First-principles data

With r²SCAN, we obtain for CaLa2TiO6 (10-1) in P21/c, #14 (terminated by O over O and O) an ESS − EV (filled surface states) of 0.32 eV and an isotropic surface stress f (tensile positive) of 1.2 N/m.
With r²SCAN+U, we obtain for a randomly substituted solid solution of Sr3Fe3Nb0.2Sb0.8Si2O14 in P321, #150 a mean abs. μ_spin in Fe spheres of 3.82 Bohr magnetons and a mean abs. μ_spin in O spheres of 0.11 Bohr magnetons.